When tetragonal Mn$_{2}$Ru$_{2}$Rh$_{2}$SiGe in P$\bar{4}$m2 is calculated with DFT (r2SCAN), the net magnetic moment is 1.02 μB/atom. When monoclinic In$_{5}$AlAs$_{3}$Sb$_{3}$ in Pm is calculated with vdW-DF3-opt2, the computed gap between filled and empty levels is 0.071 eV. We ran PET-OMAD-S (machine-learned potential) on BaPd2GaSb in P4/nmm and found that its lowest optical phonon at the zone centre (negative if imaginary) is 19.65 cm⁻¹. We ran DFT-PBEsol on tetragonal La$_{4}$Fe$_{3}$CoSn$_{4}$N$_{4}$ in I$\bar{4}$2m and found that its net magnetic moment is 0.45 μB/atom. When the (100) surface of Ag5F4Br in I4/m (3.9 Å film) is calculated with BEEF-vdW (remark: doubtful: it includes the strain energy of another functional's geometry), the surface energy is 0.30 J/m2. When a neutral Rh-on-Co antisite defect in tetragonal Y$_{2}$RhCoC in P4/mmm (supercell size: 30 atoms, reference: pure elements) is calculated with hybrid DFT (HSE06) (remark: doubtful: it includes the strain energy of another functional's geometry), the formation energy is -1.18 eV. We ran DFT (r2SCAN) on a neutral Sn-on-Au antisite defect (next to 3 Bi, 2 Cu and 3 Sn) in trigonal Au$_{2}$Cu$_{2}$Sn$_{3}$Bi in P3m1 (supercell size: 32 atoms) and found that its mean outward shift of the defect site's first shell of neighbours is 0.096 Å and its largest shift of a host atom is 0.137 Å. When rocksalt indium phosphide in Fm$\bar{3}$m is calculated with MS0, the density of states within about 0.4 eV of the Fermi level is 0.472 states/eV per atom. We ran DFT (r2SCAN) on tetragonal Ba$_{2}$InO$_{4}$ in I4/mmm and found that its lattice constant a is 4.228 Å, its lattice constant c is 13.27 Å, its density is 6.349 g/cm³, its mean distance to the nearest neighbour is 2.257 Å and its shortest distance between two atoms is 2.114 Å. When Mg_Au⁰ in Mg-Au-Cu compound MgAuCu₂ in P4/mmm (32-atom supercell, referenced to the pure elements) is calculated with DFT (r2SCAN), the formation energy is 0.90 eV. When a neutral missing Rh atom (14-fold site) in tetragonal Rh$_{3}$CuAl$_{2}$ in P4/mmm (supercell size: 24 atoms, reference: pure elements) is calculated with PET-MAD-S 1.6 (machine-learned potential), the formation energy is 2.08 eV. We ran hybrid DFT (HSE06) on tetragonal NiTeO in P4/nmm (remark: doubtful: it relaxed to a cell whose proportions differ from the given one's by over 8%) and found that its density of states within about 0.4 eV of the Fermi level is 0.110 states/eV per atom. We ran r2SCAN+rVV10 on a Te substitutional on Bi (site 1 of 2) in monoclinic bismuth disulfide (BiS$_{2}$) in C2/m (1-in-12 replacement) (remark: doubtful: it includes the strain energy of another functional's geometry) and found that its substitution energy is 2.01 eV. When orthorhombic Zr$_{6}$Ru$_{5}$Pd in Immm is calculated with WC (remark: doubtful: it includes the strain energy of another functional's geometry), the formation energy is -0.64 eV/atom. When orthorhombic YScNi$_{2}$Zn(100) surface in Imm2 (10.3 Å thick film) is calculated with DFT (LDA), the work function is 3.84 eV. When monoclinic Ag$_{4}$Zn(001) surface in C2/m (9.0 Å thick film) is calculated with HSEsol (remark: doubtful: it includes the strain energy of another functional's geometry), the surface energy is 1.20 J/m2.